DFT results

According to r²SCAN, cubic YNiSb (space group #216) has an effective static dielectric constant seen by a point charge of 19.7. According to r²SCAN, triclinic Hg15Cd16NiO16Se16 (space group #1) has an elastic shear modulus of 14 GPa and a Young's modulus (Y) of 40 GPa. According to r²SCAN, orthorhombic ScIr5 (space group #65) has a heat of formation of -0.42 eV per atom. At the r²SCAN level, orthorhombic Li3Pd5 (space group #65) shows a heat of formation of -0.31 eV per atom.